compound & space group & system & method & least direct gap by G0W0 from r2SCAN [eV] & excess of the least direct gap over the band gap by G0W0 from r2SCAN [eV] \\
\hline
Ba4OCl6 & P63mc & - & G0W0 from r2SCAN & 6.87 & 0.14 \\
Ca3O2(OH)2 & P63mc & start: r²SCAN & G0W0 from r2SCAN & 6.88 & 0.00 \\